HSE06 on r2SCAN geometries predicts that an In atom (bonded to 6 O; 3.80 Å from the defect) at an O vacancy (charge 0; the missing O was bonded to 3 In; nearest metals In at 1.8 Å, In at 2.3 Å, In at 2.3 Å, Ga at 3.6 Å and Zn at 3.6 Å) in amorphous InGaZnO4 of low density (5.53 g/cm³) (remark: such values missed their lab check, which had only other elements; a learned potential made the glass) has a ¹¹⁵In quadrupolar coupling constant C_Q of -201 MHz.
r2SCAN with semicore states predicts that an In atom (bonded to 6 O at 2.13 to 2.40 Å) in amorphous In-Ga-Zn oxide (In:Ga:Zn = 3:1:2) (defect-free, quenched sample 7) (remark: such values missed their lab check, which had only other elements; a learned potential made the glass) has a ¹¹⁵In quadrupolar coupling constant C_Q of 217 MHz.
r2SCAN predicts that an In atom (bonded to 6 O; 3.19 Å from the defect) at interstitial H (charge -1; as a hydroxyl; nearest metals In at 2.7 Å, In at 2.7 Å, In at 2.8 Å, In at 3.0 Å and In at 3.1 Å) in non-crystalline In2O3 (remark: such values missed their lab check, which had only other elements; a learned potential made the glass; it may ionize in a larger cell; metals trap two of the electrons, and in HSE06 such forms are almost never as stable as charge +1) has a ¹¹⁵In quadrupolar coupling constant C_Q of 189 MHz and a η_Q of 0.36.
HSE06 on r2SCAN geometries predicts that an In atom (bonded to 6 O; 2.97 Å from the defect) at an O vacancy holding one H (charge -1; as H on metal; the missing O was bonded to 2 In, 1 Ga and 1 Zn; nearest metals Ga at 2.0 Å, In at 2.2 Å, In at 2.2 Å, Zn at 2.3 Å and In at 3.4 Å) in a-InGaZnO (In:Ga:Zn = 5:1:3) (remark: such values missed their lab check, which had only other elements; a learned potential made the glass; it may ionize in a larger cell; metals trap two of the electrons, and in HSE06 such forms are almost never as stable as charge +1) has a ¹¹⁵In quadrupolar coupling constant C_Q of 135 MHz.
LAK on r2SCAN geometries predicts that an In atom (bonded to 6 O at 2.09 to 2.25 Å) in amorphous indium-gallium oxide (3:1 In:Ga) (sample 4, generated by quenching, no defect introduced) (remark: such values missed their lab check, which had only other elements; a learned potential made the glass) has a ¹¹⁵In quadrupolar coupling constant C_Q of 131 MHz.
HSE06 on r2SCAN geometries gives an In atom (bonded to 6 O at 2.04 to 2.62 Å) in amorphous In-Ga-Zn oxide (In:Ga:Zn = 2:2:1) (defect-free, quenched sample 6) (remark: such values missed their lab check, which had only other elements; a learned potential made the glass) a ¹¹⁵In quadrupolar coupling constant C_Q of 262 MHz.
r2SCAN predicts that an In atom (bonded to 5 O; 2.80 Å from the defect) at interstitial H (charge +1; as a hydroxyl; nearest metals In at 2.7 Å, In at 2.7 Å, In at 2.8 Å, In at 2.8 Å and In at 2.9 Å) in a-InGaZnO (In:Ga:Zn = 10:1:1) (remark: such values missed their lab check, which had only other elements; a learned potential made the glass) has a ¹¹⁵In quadrupolar coupling constant C_Q of -215 MHz and a η_Q of 0.55.
r2SCAN predicts that an In atom (bonded to 4 O and 1 H; to 5 O without the defect; 1.99 Å from the defect) at an O vacancy holding one H (charge -1; as H on metal; the missing O was bonded to 3 In; nearest metals In at 1.9 Å, In at 2.0 Å, In at 2.4 Å, In at 2.7 Å and Zn at 4.0 Å) in amorphous In-Zn oxide (In:Zn = 5:1) (remark: such values missed their lab check, which had only other elements; a learned potential made the glass; the structure isn't a minimum in HSE06; it may ionize in a larger cell; metals trap two of the electrons, and in HSE06 such forms are almost never as stable as charge +1) has a ¹¹⁵In quadrupolar coupling constant C_Q of 188 MHz and a η_Q of 0.89.
LAK on r2SCAN geometries gives an In atom (with a share of the trapped electrons; neighbours O at 2.10, 2.14 and 2.26 Å; nearest metal Zn at 2.76 Å; 4.51 Å from the defect) at an O vacancy holding one H (charge -1; as H on metal; the missing O was bonded to 2 Ga and 1 Zn; nearest metals Ga at 1.7 Å, Ga at 1.9 Å, Zn at 2.4 Å, Ga at 2.6 Å and Ga at 3.7 Å) in a-InGaZnO (In:Ga:Zn = 2:1:1) (remark: such values missed their lab check, which had only other elements; a learned potential made the glass; the structure isn't a minimum in HSE06; metals trap two of the electrons, and in HSE06 such forms are almost never as stable as charge +1) a ¹¹⁵In quadrupolar coupling constant C_Q of -333 MHz and a η_Q of 0.53.
r2SCAN predicts that an In atom (neighbours O at 2.03, 2.12, 2.18 and 2.24 Å; H at 1.86 Å; nearest metal Zn at 2.83 Å; 1.86 Å from the defect) at an O vacancy holding one H (charge +1; as H on metal; the missing O was bonded to 4 In; nearest metals In at 1.9 Å, In at 2.2 Å, In at 2.5 Å, Zn at 2.9 Å and In at 2.9 Å) in amorphous indium-zinc oxide (1:2 In:Zn) (remark: such values missed their lab check, which had only other elements; a learned potential made the glass) has a ¹¹⁵In quadrupolar coupling constant C_Q of -212 MHz and a η_Q of 0.62.
LAK on r2SCAN geometries gives an In atom (bonded to 4 O; 3.51 Å from the defect) at an O vacancy (charge 0; the missing O was bonded to 4 In; nearest metals In at 1.7 Å, In at 1.9 Å, In at 2.4 Å, In at 2.7 Å and In at 3.5 Å) in amorphous In-Ga-Zn oxide (In:Ga:Zn = 4:1:1) (remark: such values missed their lab check, which had only other elements; a learned potential made the glass) a ¹¹⁵In quadrupolar coupling constant C_Q of -160 MHz.